DFT results

Q: What does r2SCAN+rVV10 give for hexagonal ordered W0.25Mo0.75S2 (P-6m2, no. 187)?
A: The electrons per atom (filled shells, W 5d) is 4.9, the electrons per atom (filled shells, Mo 4d) is 5.1, the band centre from the valence band top (filled shells, Mo 4d) is -3.75 eV, the electrons per atom (filled shells, S 3p) is 4.3 and the band centre from the valence band top (filled shells, S 3p) is -4.02 eV.

Task: estimate the r2SCAN+U+rVV10 result for KMoCl6 (Cm).
Answer: mean Bader charge (K) 0.89 e, mean Bader charge (Mo) 2.17 e and mean Bader charge (Cl) -0.51 e